DFT results

formula; case; method; length of the new Si-H bond in the product [Å]
Si(110) with a monolayer of H (one on each outermost Si atom); etch step (*Si)(*SiH)2SiH + H(g) → Si-H-Si, with the radical bridging the two atoms whose bond has parted (H• breaking the Si-Si chain bond), 1.25 nm² surface cell; r2SCAN+rVV10; 1.67